{"formula": "In2AlAs3", "sg": "Imm2, #44", "case": "in the unit cell of In2AlP3", "xc": "PBEsol+D3(BJ)", "theoretical lowest direct band-gap energy E_dir [eV]": 0.842}
{"formula": "beryllium oxide", "sg": "P4_2/mnm, #136", "case": "(001)-plane biaxial strain: +2.4%, cell clamped out of plane", "xc": "GGA-PBEsol", "theoretical lowest direct band-gap energy E_dir [eV]": 6.728, "lab value": "unstrained BeO (P63mc): band gap 10.6 eV"}
{"formula": "GeSe2", "sg": "C222", "xc": "rev-vdW-DF2", "crystallographic density Dx [g cm⁻³]": 4.865, "average nearest-neighbor distance [angstrom]": 2.408, "lattice constant a [angstrom]": 5.204, "b lattice parameter [angstrom]": 5.249, "c [angstrom]": 5.763, "mean distance between the germanium site and the 4 closest atoms [angstrom]": 2.408, "lab value": "GeSe2 (amorphous): density 4.22 g/cm³"}
{"formula": "ZrPd2", "sg": "Fddd, #70", "xc": "PET-OMat-S (machine-learned potential)", "arithmetic mean of the Voigt and Reuss shear moduli [GPa]": 26.37, "Young's modulus E in the Hill approximation [GPa]": 74.75, "Poisson's ratio (Voigt–Reuss–Hill average)": 0.417, "longitudinal sound velocity vl (polycrystalline) [km/s]": 4.370, "transverse acoustic velocity vT in polycrystalline form [km/s]": 1.647, "Debye temperature (elastic) [K]": 215.1}
{"formula": "Co2AlSi2", "sg": "P-3m1, #164", "xc": "r²SCAN", "remark": "without LO-TO splitting", "highest Γ-point phonon frequency [cm-1]": 441}
{"formula": "HfTiS4", "sg": "C2/c, #15", "case": "in the unit cell of HfZrS4", "xc": "r2SCAN+rVV10", "theoretical bandgap [eV]": 0.77}
{"formula": "MoPt3", "sg": "Pmmn, #59", "xc": "PET-OMat-S (machine-learned potential)", "mean atomic volume [A^3/atom]": 15.4}
{"formula": "GaAlPAs", "sg": "R3m, #160", "xc": "PET-MAD-S 1.6+D3(BJ) (machine-learned potential)", "mean atomic volume [A^3/atom]": 21.3}
{"formula": "Ta2Ti3Ni", "sg": "R-3m", "xc": "HSE", "theoretical bandgap [eV]": 0.00}
{"formula": "MoW3O12", "sg": "Pm", "xc": "r²SCAN", "remark": "doubtful: the cell and its end members may not have kept one structure", "mixing enthalpy with respect to Pbcm WO3 and Pbcm MoO3 [meV per atom]": 2.423}
{"formula": "Ba3GeN", "sg": "Pm-3m", "case": "on the lattice of Ba3SnN", "xc": "HSE", "theoretical bandgap [eV]": 0.00}
{"formula": "Hf3Al2B4", "sg": "R32, #155", "case": "+0.8% strain applied along the [1-100] axis", "xc": "BEEF-vdW", "mean atomic volume [A^3/atom]": 12.5}
{"formula": "CaMg3H4N4", "sg": "P2, #3", "xc": "GGA-PBEsol", "theoretical bandgap [eV]": 2.11}
{"formula": "ScInNb2S8", "sg": "P2, #3", "xc": "r²SCAN", "remark": "doubtful", "me* [m_e]": 0.77}
{"formula": "FrRb2TaO4", "sg": "I-42m, #121", "xc": "r²SCAN", "remark": "doubtful", "harmonic mean of the directional hole effective masses [m_e]": 6.346}
{"formula": "delta-gallium selenide", "case": "-1% strain applied along the [1-100] axis", "xc": "r2SCAN+D3(BJ)", "mean transverse strain ε_trans [%]": 0.230}
{"formula": "Ca3NbVO8", "sg": "Cm, #8", "xc": "r2SCAN+D3(BJ)", "largest normal-mode wavenumber at the simulation cell's Brillouin-zone center [cm-1]": 920.1}
{"formula": "B1 indium nitride", "xc": "GGA-PBEsol", "density of states within about 0.2 eV of the Fermi energy [states/eV per atom]": 0.020}
{"formula": "Ba2Cu3Ga", "sg": "Pmm2", "xc": "HSE", "remark": "without LO-TO splitting", "highest Γ-point phonon frequency [cm-1]": 167}
{"formula": "Sc2Pt2Zn", "sg": "C2/m, #12", "xc": "MACE-MPA-0 (machine-learned potential)", "largest normal-mode wavenumber at the simulation cell's Brillouin-zone center [cm-1]": 250.7}
{"formula": "BaZnGa", "sg": "C2/m, #12", "xc": "GGA-PBEsol", "density of states within about 0.2 eV of the Fermi energy [states/eV per atom]": 0.700, "arithmetic mean of the Voigt and Reuss shear moduli [GPa]": 17.62, "Young's modulus E in the Hill approximation [GPa]": 45.15, "orientationally averaged unscreened plasma frequency [eV]": 3.849, "orientation-averaged ρλ product [10⁻¹⁶ Ω m²]": 15.06, "Poisson's ratio (Voigt–Reuss–Hill average)": 0.281}
{"formula": "L21 Co2MnGa", "case": "+1.5% strain applied along the [111] axis", "xc": "LAK", "density of states within about 0.2 eV of the Fermi energy [states/eV per atom]": 0.918, "avg. Fermi velocity vF [10⁵ m/s]": 2.817, "spin polarization near EF [%]": -50.70, "largest local magnetic moment (spin contribution) [Bohr magnetons]": 3.175, "lab value": "unstrained Co2MnGa (L21, Fm-3m): ordered moment 3 μB (for Mn)"}
{"formula": "SrPtTeO6", "sg": "P312", "case": "-3% biaxial strain in the (0001) plane", "xc": "r2SCAN+D3(BJ)", "ε(0)": 8.3}
{"formula": "GaBP2", "sg": "R3m, #160", "case": "+0.5% (10-10) biaxial strain", "xc": "r²SCAN", "strain energy [meV per atom]": 0.674, "⟨σ∥⟩ (tension positive) [GPa]": 1.397}
{"formula": "CrHfWN3", "sg": "P3m1", "xc": "optB88-vdW", "density of states within about 0.2 eV of the Fermi energy [states/eV per atom]": 0.482}
{"formula": "Rh2PdSb", "sg": "I4/mmm", "xc": "PET-MAD-S 1.6 (machine-learned potential)", "lowest optical-branch frequency at the BZ center (negative for an imaginary mode) [cm-1]": 141.4}
{"formula": "SrPdAuGe2", "sg": "F222, #22", "xc": "DFT-LDA", "density of states within about 0.4 eV of the Fermi energy [states/eV per atom]": 0.444}
{"formula": "PtTe5", "sg": "P2/m", "case": "+2.25% shear strain between [010] and [100]", "xc": "PET-OMat-S (machine-learned potential)", "remark": "without LO-TO splitting", "highest Γ-point phonon frequency [cm-1]": 154}
{"formula": "HfSe2", "sg": "Fddd", "xc": "PET-OMat-S (machine-learned potential)", "largest normal-mode wavenumber at the simulation cell's Brillouin-zone center [cm-1]": 236.2}
{"formula": "KSbS2", "sg": "C2/c, #15", "case": "+0.75% strain applied along the [010] axis", "xc": "PET-MAD-S 1.6+D3(BJ) (machine-learned potential)", "mean atomic volume [A^3/atom]": 28.7}
{"formula": "Ta5NbN6", "sg": "I4/mmm, #139", "xc": "PET-OMAD-S (machine-learned potential)", "E_f [eV per atom]": -0.91}
{"formula": "CsBaBr3", "sg": "R-3c, #167", "xc": "optB88-vdW", "me* [m_e]": 0.40}